Calculated properties

SevenNet-l3i5 (machine-learned potential) gives MnFe$_{4}$PtNi$_{4}$ (P4mm) (remark: doubtful: it relaxed to a cell whose proportions differ from the given one's by over 8%) a lowest zone-center optical phonon frequency (negative if imaginary) of 65.05 cm⁻¹.

PBEsol predicts that Sc$_{4}$RuAg$_{3}$ (P4/mmm) has a lowest zone-center optical phonon frequency (negative if imaginary) of 61.94 cm⁻¹.

PET-OMAD-S (machine-learned potential) predicts that Cu$_{2}$InAlTe$_{4}$ (I$\bar{4}$2m) has a lowest zone-center optical phonon frequency (negative if imaginary) of 47.14 cm⁻¹.

PET-OMat-S (machine-learned potential) gives Pt$_{2}$CuIn (I4/mmm) a lowest zone-center optical phonon frequency (negative if imaginary) of 88.72 cm⁻¹.

r2SCAN gives TiMn$_{2}$Sb (Fm$\bar{3}$m) (remark: doubtful) a lowest zone-center optical phonon frequency (negative if imaginary) of 158.6 cm⁻¹.

PBEsol predicts that YPt$_{2}$GaSi (P4/nmm) has a lowest zone-center optical phonon frequency (negative if imaginary) of 55.54 cm⁻¹.

r2SCAN predicts that Zr$_{3}$Mn$_{3}$Ge$_{2}$Si (P$\bar{6}$2m) (remark: doubtful) has a lowest zone-center optical phonon frequency (negative if imaginary) of 133.5 cm⁻¹.

MACE-MPA-0 (machine-learned potential) predicts that HfTiNiSi$_{3}$ (Amm2) has a lowest zone-center optical phonon frequency (negative if imaginary) of 101.8 cm⁻¹.

SevenNet-l3i5 (machine-learned potential) gives HfTi$_{5}$In$_{6}$ (Immm) a lowest zone-center optical phonon frequency (negative if imaginary) of 67.65 cm⁻¹.

PBEsol gives ScIn$_{3}$AlN$_{5}$ (Imm2) a lowest zone-center optical phonon frequency (negative if imaginary) of 79.22 cm⁻¹.

PET-OMAD-S (machine-learned potential) gives LaIrZn (Pnma) a lowest zone-center optical phonon frequency (negative if imaginary) of 53.11 cm⁻¹.

PBEsol predicts that Hf$_{3}$P (Cmcm) has a lowest zone-center optical phonon frequency (negative if imaginary) of 85.07 cm⁻¹.

MACE-MPA-0+D3(BJ) (machine-learned potential) gives Cs$_{2}$SrZn$_{2}$Se$_{4}$ (C2/m) a lowest zone-center optical phonon frequency (negative if imaginary) of 44.53 cm⁻¹.

PBEsol gives PtNi2Sn4 (R-3m) a lowest zone-center optical phonon frequency (negative if imaginary) of 71.29 cm⁻¹.

rVV10 gives Hf2TaSn2Se10 (C2/m) a lowest zone-center optical phonon frequency (negative if imaginary) of -115.3 cm⁻¹.

PBEsol gives NbV$_{2}$C (Cmcm) a lowest zone-center optical phonon frequency (negative if imaginary) of 176.6 cm⁻¹.

MEAM (force field) gives Co$_{6}$Cu (C2/m) a lowest zone-center optical phonon frequency (negative if imaginary) of 122.5 cm⁻¹.

PET-OMat-S (machine-learned potential) gives Mg$_{2}$Rh$_{3}$In (Cmmm) a lowest zone-center optical phonon frequency (negative if imaginary) of 74.07 cm⁻¹.

PET-OMat-S (machine-learned potential) gives Cu2TeSe3 (Cc) a lowest zone-center optical phonon frequency (negative if imaginary) of 35.11 cm⁻¹.

PBEsol gives NbPtGe (P2$_{1}$/m) a lowest zone-center optical phonon frequency (negative if imaginary) of 54.09 cm⁻¹.

PET-OMat-S (machine-learned potential) predicts that Co$_{5}$Pt$_{6}$Cu (Cmmm) has a lowest zone-center optical phonon frequency (negative if imaginary) of 75.98 cm⁻¹.

PBEsol gives LuHOSe (P21/m) a lowest zone-center optical phonon frequency (negative if imaginary) of 69.62 cm⁻¹, a direction-averaged optical dielectric constant of 5.846 and a directionally averaged long-wavelength refractive index of 2.418.

PET-MAD-S 1.6 (machine-learned potential) gives Zr$_{3}$Se$_{4}$ (C2/m) a lowest zone-center optical phonon frequency (negative if imaginary) of 70.78 cm⁻¹.

PBEsol predicts that Zr$_{6}$Ga$_{2}$Al (P$\bar{6}$2m) has a lowest zone-center optical phonon frequency (negative if imaginary) of 90.23 cm⁻¹.

PBEsol predicts that TiRuIrAl (F$\bar{4}$3m) has a lowest zone-center optical phonon frequency (negative if imaginary) of 214.3 cm⁻¹.

SevenNet-0 (machine-learned potential) gives VCo$_{2}$NiSi$_{5}$ (Imm2) a lowest zone-center optical phonon frequency (negative if imaginary) of 76.00 cm⁻¹.

PBEsol gives Hf$_{2}$PdCu$_{2}$ (P4/mbm) a lowest zone-center optical phonon frequency (negative if imaginary) of 37.38 cm⁻¹.

PET-OMAD-S (machine-learned potential) predicts that Ga3AlSeTe5 (Cm) has a lowest zone-center optical phonon frequency (negative if imaginary) of 33.10 cm⁻¹.

PET-OMAD-S (machine-learned potential) predicts that HfPdAgIn (F$\bar{4}$3m) has a lowest zone-center optical phonon frequency (negative if imaginary) of 100.2 cm⁻¹.

PBEsol predicts that GaAlB2P4 (Cm) has a lowest zone-center optical phonon frequency (negative if imaginary) of 95.68 cm⁻¹.

SevenNet-l3i5 (machine-learned potential) predicts that CsVCl$_{6}$ (F$\bar{4}$3m) has a lowest zone-center optical phonon frequency (negative if imaginary) of 28.59 cm⁻¹.

PBEsol gives NbRhCuIn (F$\bar{4}$3m) a lowest zone-center optical phonon frequency (negative if imaginary) of 116.6 cm⁻¹.